Calculated properties

cubic La3CoSn (space group Pm-3m, no. 221) by HSE06 -> lowest zone-center optical phonon frequency (negative if imaginary) 68.20 cm-1
tetragonal GdSeF (space group P4/nmm, no. 129) by r²SCAN -> lowest zone-center optical phonon frequency (negative if imaginary) 79.46 cm-1